{"compound": "TaN", "space_group": "No. 187", "system": "Mg dissolved, element-rich limits at μi = μi(pure element) or where a vacancy formation energy reaches zero, other compounds neglected", "method": "DFT (r2SCAN)", "remark": "not checked against measurements", "equilibrium activation energy for diffusion by the interstitial mechanism, relative to its most stable site (Ta-rich limit) [eV]": 10.75, "equilibrium activation energy for diffusion by the interstitial mechanism, relative to its most stable site (N-rich limit) [eV]": 13.41}
{"compound": "HfB2", "space_group": "No. 191", "system": "Rh dissolved, element-rich limits at μi = μi(pure element) or where a vacancy formation energy reaches zero, other compounds neglected", "method": "optB86b-vdW on r²SCAN geometries", "remark": "not checked against measurements; may not be converged with the cell's size; this route is in doubt", "equilibrium activation energy for diffusion by the interstitial mechanism, relative to its most stable site (Hf-rich limit) [eV]": 8.16, "equilibrium activation energy for diffusion by the interstitial mechanism, relative to its most stable site (B-rich limit) [eV]": 9.43}